1. Cm2SCl4 (C2/c): r²SCAN spacing between the uppermost valence band and the next one of like spin 0.00 eV
2. tetragonal Al₂CuMnPt₂Ti₂ (#115): r²SCAN net magnetization 0.00 Bohr magnetons per atom
3. tetragonal Ag₂MgSr₂ (#127): r²SCAN Sr-site Vzz -2.09 ×10²¹ V/m², strontium electric field gradient (EFG) asymmetry parameter 0.80, magnitude of the Sr quadrupole coupling constant 15.4 MHz, highest Sr NQR frequency 2.43 MHz, Mg-site Vzz 0.72 ×10²¹ V/m², magnesium electric field gradient (EFG) asymmetry parameter 0.00
4. trigonal In₃PtRh₂ (#164): r²SCAN absorption cross section per particle volume (C_abs/V) for a small sphere immersed in water, 400 to 700 nm 20 μm²/μm³, absorption cross section per particle volume (C_abs/V) for a small sphere immersed in water, 700 to 1350 nm 9.0 μm²/μm³